Simulation summary

initially bare Au(100), after adsorbing 17.8 F per nm², removal of one surface atom as AuF3(g), 1.34 nm² cell; RPBE//r2SCAN+rVV10 (remark: not checked against measurements; a rebuilt layer, which a real surface needn't reach; an upper bound); lowest removal energy found among the sites, with any ligands supplied by the surface: 0.55 eV